DFT results

AlZn7Ca2 (P-4m2), La incorporated on the Ca sublattice (La_Ca), 1-in-8 replacement | r²SCAN | substitution energy -0.75 eV
InRuLa3 (R3c), Ag incorporated on the In sublattice (Ag_In), 1-in-6 replacement | r²SCAN | substitution energy 1.10 eV
CaHf2Ir2 (I4/mmm), Zr substituting for Hf, 1 in 10 | HSE | substitution energy 0.10 eV
Cu3AsS4 (P-43m), Sn substituting for As, 1 in 4 | r²SCAN-L (remark: doubtful: it includes the strain energy of another functional's geometry) | substitution energy -1.34 eV
Pb7SSe2Te4 (P1), Cl substituting for Te (site 4 of 4), 1 in 8 | r²SCAN (remark: doubtful: it includes the strain energy of another functional's geometry) | substitution energy -0.50 eV
η-carbide-type Cu2Ti4O, In incorporated on the Cu sublattice (In_Cu), 1-in-8 replacement | TM (remark: doubtful: it includes the strain energy of another functional's geometry) | substitution energy 0.61 eV
ordered Nb2CSi0.5Ge0.5 (P-6m2), P incorporated on the C sublattice (P_C), 1-in-8 replacement | HSE | substitution energy 0.81 eV
CsClF2 (C2/m), S substituting for Cl, 1 in 8 | GGA-PBEsol | substitution energy 0.98 eV
BiZnCu, Ge incorporated on the Bi sublattice (Ge_Bi) in a sheet, 1-in-8 replacement | HSE (remark: doubtful: it includes the strain energy of another functional's geometry) | substitution energy 0.81 eV
BaAuIn2Ge (I4mm), Cd substituting for In, 1 in 10 | r²SCAN+D3(BJ)-ATM+SOC (remark: doubtful: it includes the strain energy of another functional's geometry) | substitution energy 0.23 eV
Al3Pd2IrY3 (P31m), Au incorporated on the Pd sublattice (Au_Pd), 1-in-6 replacement | HSE (remark: doubtful: it includes the strain energy of another functional's geometry) | substitution energy 0.40 eV
Ga2CuPt4La (R-3m), Zn incorporated on the Ga sublattice (Zn_Ga), 1-in-8 replacement | MS-PBEl (remark: doubtful: it includes the strain energy of another functional's geometry) | substitution energy 0.66 eV
D88 pentavanadium trisilicide, As incorporated on the Si sublattice (As_Si), 1-in-12 replacement | LDA (remark: doubtful: it includes the strain energy of another functional's geometry) | substitution energy 0.02 eV
CuAu-ordered CuInS2 (P-4m2), Li substituting for Cu, 1 in 8 | r²SCAN+SOC (remark: doubtful: it includes the strain energy of another functional's geometry) | substitution energy -1.94 eV
NiSiP2 (P3m1), Ge incorporated on the Si sublattice (Ge_Si), 1-in-9 replacement | GGA-PBEsol | substitution energy 0.36 eV
Ti2Ag (I4/mmm), Sn substituting for Ti, 1 in 18 | optB86b-vdW (remark: doubtful: it includes the strain energy of another functional's geometry) | substitution energy -0.39 eV
hexagonal delafossite CuYO2, Ni incorporated on the Cu sublattice (Ni_Cu), 1-in-8 replacement | GGA-PBEsol | substitution energy 0.84 eV
ordered Hf1.5Zr0.5BiAs (P3m1), Pb incorporated on the As sublattice (Pb_As) (next to 6 Hf), 1-in-8 replacement | r²SCAN | substitution energy 2.81 eV
Hf2Ge (I4/mcm), In incorporated on the Ge sublattice (In_Ge), 1-in-8 replacement | MS0 (remark: doubtful: it includes the strain energy of another functional's geometry) | substitution energy 2.04 eV
monoclinic Ga2S3 (Cc), Ge substituting for Ga (site 2 of 2), 1 in 12 | r²SCAN+rVV10 (remark: doubtful: a missing or small moment may come from starting with too little spin, or none) | substitution energy 2.31 eV
LN-type zinc metatitanate, In incorporated on the Ti sublattice (In_Ti), 1-in-14 replacement | BEEF-vdW (remark: doubtful: it includes the strain energy of another functional's geometry) | substitution energy 6.40 eV
rock-salt gallium monotelluride (Fm-3m), Pb incorporated on the Ga sublattice (Pb_Ga), 1-in-27 replacement | SevenNet-0 (machine-learned potential) | substitution energy -0.34 eV
Al2Ru (I4/mmm), Mg incorporated on the Al sublattice (Mg_Al), 1-in-18 replacement | SevenNet-0 (machine-learned potential) | substitution energy 0.93 eV
Zr4Bi2Sb (I-42d), Sn substituting for Sb, 1 in 4 | HSE (remark: doubtful: it includes the strain energy of another functional's geometry) | substitution energy 0.49 eV
Ag2GeSbS4 (Pmn21), As substituting for S (site 2 of 3), 1 in 16 | GGA-PBEsol (remark: doubtful: the cells may differ in a second way, such as a distortion that only some of them made, so their differences needn't come from the stated change) | substitution energy 0.77 eV
W3Ta4 (R-3m), Sc incorporated on the Ta sublattice (Sc_Ta) (next to 5 Ta and 3 W), 1-in-16 replacement | HSE | substitution energy 1.08 eV
β-Al2TiO5 (Cmcm), Ru substituting for Ti, 1 in 6 | GGA-PBEsol | substitution energy 7.67 eV
PtZr6Sb2 (P31m), Ga incorporated on the Sb sublattice (Ga_Sb), 1-in-12 replacement | r²SCAN | substitution energy 0.94 eV
HfLa2O5 (Cmcm), Y incorporated on the La sublattice (Y_La), 1-in-8 replacement | HSE | substitution energy -0.37 eV
Pt2BaP (I4_1/amd), Se incorporated on the P sublattice (Se_P), 1-in-8 replacement | PET-OMat-S (machine-learned potential) | substitution energy 0.20 eV
ordered PbSnS1.5Se0.5 (Pm), Ge incorporated on the Sn sublattice (Ge_Sn) (next to 4 S and 2 Se), 1-in-8 replacement | HSE (remark: doubtful: it includes the strain energy of another functional's geometry) | substitution energy 0.48 eV
AgPtCo3Rh (Cm), In incorporated on the Ag sublattice (In_Ag), 1-in-6 replacement | r²SCAN | substitution energy -0.79 eV